Within r2SCAN, cubic Ba$_2$Au$_6$In (space group No. 225) is found to have a density of 11.42 g/cm³, a mean distance to the nearest neighbour of 2.934 Å, a lattice constant a of 9.705 Å and a mean distance from the Ba site to its 12 nearest neighbours of 3.450 Å.
Within r2SCAN, monoclinic Ru$_2$MoAl$_7$Co (space group No. 8) is found to have a density of 5.877 g/cm³, a mean distance to the nearest neighbour of 2.521 Å, a lattice constant a of 8.956 Å, a lattice constant b of 3.829 Å, a lattice constant c of 9.099 Å and a β of the conventional cell of 98.57 °.
Within PBEsol, tetragonal V$_5$Mn$_3$ (space group No. 123) is found to have a density of 7.394 g/cm³, a mean distance to the nearest neighbour of 2.459 Å, a lattice constant a of 2.855 Å, a lattice constant c of 11.56 Å and a mean distance from the V site to its first shell of neighbours of 2.604 Å.
Within r2SCAN, hexagonal TaMoN$_2$ (space group No. 187) is found to have a density of 12.11 g/cm³, a mean distance to the nearest neighbour of 2.203 Å, a lattice constant a of 2.907 Å, a lattice constant c of 5.710 Å and a mean distance from the Ta site to its 6 nearest neighbours of 2.202 Å.
tetragonal Zr$_4$Ag$_3$Au$_5$ (space group No. 107) was studied in r2SCAN, where its density equals 12.07 g/cm³, its mean distance to the nearest neighbour equals 2.869 Å, its lattice constant a equals 4.969 Å, its lattice constant c equals 18.65 Å and its mean distance from the Zr site to its 12 nearest neighbours equals 3.124 Å.
Within PBEsol, Sn3GeS4 (space group R3m) is found to have a density of 4.970 g/cm³, a mean distance to the nearest neighbour of 2.645 Å, a lattice constant a of 8.126 Å, a lattice constant c of 9.764 Å and a mean distance from the S site to its 6 nearest neighbours of 2.861 Å.
Within r2SCAN, orthorhombic VPdPt (space group No. 70) is found to have a density of 13.70 g/cm³, a mean distance to the nearest neighbour of 2.673 Å, a lattice constant a of 5.453 Å, a lattice constant b of 7.517 Å and a lattice constant c of 16.68 Å.
rhombohedral Sb$_3$S$_4$ (space group No. 166) was studied in rVV10, where its density equals 4.591 g/cm³, its mean distance to the nearest neighbour equals 2.761 Å, its lattice constant a equals 4.128 Å, its lattice constant c equals 36.28 Å and its mean distance from the Sb site to its first shell of neighbours equals 2.771 Å.